rev-vdW-DF2 predicts that a two-dimensional crystal of CrPCl (bilayer, 180° twist, P on top of Cl) has a net moment of 0.7 μB per atom. LDA predicts that a two-dimensional crystal of ordered GaTe₀.₅Se₀.₅ (remark: doubtful) has an ionization potential of 5.3 eV.